Within PBEsol, Hf2RuAl3 (P63/mmc, hexagonal) is found to have a formation energy of -0.57 eV per atom. Within mBEEF, Ag2Pt2Ga (Immm, orthorhombic) (remark: doubtful: it includes the strain energy of another functional's geometry) is found to have a formation energy of -0.25 eV per atom. Within HSE06, WSnS4 (Cm, monoclinic) (remark: doubtful: it includes the strain energy of another functional's geometry) is found to have a formation energy of -0.27 eV per atom. Within r2SCAN, C3Si2 (Imma, orthorhombic) is found to have a formation energy of 0.45 eV per atom. TiIr5 (F-43m) was studied in PBEsol, where its formation energy equals 0.16 eV per atom. Within MS-PBEl, Ni12AlP3 (P4/mmm, tetragonal) (remark: doubtful: it includes the strain energy of another functional's geometry) is found to have a formation energy of -0.31 eV per atom. Within PET-OMat-S (machine-learned potential), Sc4SiSe3 (Cmmm) is found to have a formation energy of -1.43 eV per atom. Ti6In2O (Fm-3m, cubic) was studied in r2SCAN, where its formation energy equals -0.83 eV per atom. Ca2MgO3 (Immm, orthorhombic) was studied in r2SCAN, where its formation energy equals -3.04 eV per atom. NbAg2 (Immm, orthorhombic) was studied in revTPSS (remark: doubtful: it includes the strain energy of another functional's geometry), where its formation energy equals 0.28 eV per atom. Within r²SCAN+rVV10, BaNi2Si (R3m, rhombohedral) is found to have a formation energy of -0.35 eV per atom. Within PBEsol, V6NiP (P-3, trigonal) is found to have a formation energy of -0.43 eV per atom. Within PET-OMat-S (machine-learned potential), Si2HfVN4 (R3m, rhombohedral) is found to have a formation energy of -0.67 eV per atom. Pb2TiTaO6 (P4/mmm, tetragonal) was studied in PBEsol, where its formation energy equals -2.31 eV per atom. HfAuAg4 (F-43m, cubic) was studied in PET-MAD-S 1.6 (machine-learned potential), where its formation energy equals 0.06 eV per atom. CsSiS3 (P-1) was studied in PET-OMat-S (machine-learned potential), where its formation energy equals -0.88 eV per atom.